DFT results

We ran r²SCAN+rVV10 on orthorhombic osmium diboride and found that its elastic constant C33 is 804 GPa, its elastic constant C44 is 196 GPa and its elastic constant C66 is 209 GPa.